Calculated properties

1. Al5Si in P-62m, (10-10) surface, 4.2 Å film: LDA (remark: doubtful) mean density of states in a window of roughly ±0.2 eV centred on E$_F$ 0.497 states/eV per atom
2. tetragonal TaRu$_3$Ge$_2$ in P4/mmm, tetragonal, (110) facet, 8.5 Å thin film: PBEsol mean density of states in a window of roughly ±0.2 eV centred on E$_F$ 0.397 states/eV per atom
3. WAlO4 in Pmmm: r2SCAN enthalpy of formation -2.49 eV per atom
4. tetragonal Sc$_2$FePt in P4/mmm, tetragonal, (110) facet, 9.0 Å thin film: r2SCAN calculated E$_g$ 0.00 eV
5. monoclinic BaLa$_2$SnO$_6$ in P2$_1$/c, monoclinic, (001) facet, 17.4 Å thin film: PBEsol calculated lowest direct bandgap 2.880 eV
6. Mg3Pd, (11-20) film, about 12 Å thick, with Li for the outermost Mg: PBEsol average nearest-neighbor distance 2.644 angstrom, thickness t measured between outermost atomic centres 9.214 angstrom, substituent–host nearest-neighbor distance in the film 2.620 angstrom
7. hexagonal Hf$_3$Cu$_4$SiGe in P-6, hexagonal: PET-MAD-S 1.6 (machine-learned potential) enthalpy of formation -0.50 eV per atom
8. hexagonal NbIrIn in P-62m, hexagonal, (10-10) facet, 6.7 Å thin film: PBEsol mean density of states in a window of roughly ±0.2 eV centred on E$_F$ 0.886 states/eV per atom